TaPd2 (Immm)
functional: optPBE-vdW
⟨v$_F$⟩: 5.085 10⁵ m/s